HSE run on LaAu2Zn2 [I4/mmm, #139], Mg replacing Zn (Mg_Zn), substitution level 1/10 finished: density of states within about 0.4 eV of the Fermi level = 0.459 states/eV per atom
HSE run on ordered Mg0.375Zn0.625S [P3m1, #156], P replacing S (P_S) (site 5 of 8), substitution level 1/24 finished: calculated widest gap near the Fermi level = 2.449 eV, calculated gap between filled and empty levels = 0.000 eV, net spin moment of the cell = 1 μB, largest spin moment on one atom = 0.321 μB
OFR2 run on MgRh2Ni [I-4m2] finished: density of states within about 0.4 eV of the Fermi level = 1.054 states/eV per atom
GGA-PBEsol run on Zr2Ta2AlC3 [P3m1, #156] finished: density of states within about 0.4 eV of the Fermi level = 0.341 states/eV per atom
GGA-PBEsol run on IrSn [P-3m1, #164], Cd replacing Ir (Cd_Ir), substitution level 1/18 finished: density of states within about 0.4 eV of the Fermi level = 0.408 states/eV per atom
PBEsol+DMFT run on Co2Al3 [I4/mmm, #139], Zn replacing Co (Zn_Co), substitution level 1/10 finished: largest lasting moment of a d shell in the paramagnet = 0.338 μB, largest instantaneous moment of a d shell = 1.352 μB
GGA-PBEsol run on antifluorite potassium hexabromoosmate finished: density of states within about 0.4 eV of the Fermi level = 0.454 states/eV per atom, spin polarisation near the Fermi level = -62.36 %, largest spin moment on one atom = 1.395 μB
r²SCAN run on Zr2ZnPd8Ag [I4mm, #107], pair in the far arrangement finished: lattice constant a = 5.716 Å, lattice constant c = 23.19 Å, shortest distance between the two Zn atoms = 5.584 Å
GGA-PBEsol run on TiTaCu [P4/nmm, #129] finished: density of states within about 0.2 eV of the Fermi level = 0.921 states/eV per atom, shear modulus (Hill average) = 66.27 GPa, Young's modulus (Hill average) = 174.9 GPa, elastic constant C11 = 215.3 GPa, elastic constant C12 = 135.2 GPa, elastic constant C13 = 127.8 GPa
GGA-PBEsol run on BaNiCu2 [R3m] finished: lowest optical phonon at the zone centre (negative if imaginary) = 44.83 cm⁻¹
r²SCAN run on ordered Sn0.3Ge0.7 [Imm2, #44], neutral Sn vacancy defect (Vac_Sn) (site 3 of 3), 30-atom host supercell, Sn-rich regime finished: formation energy = 2.7 eV
GGA-PBEsol run on CoAg2Cu [Pmm2], Fe substituting for Cu, 1 in 8 finished: substitution energy = 0.1 eV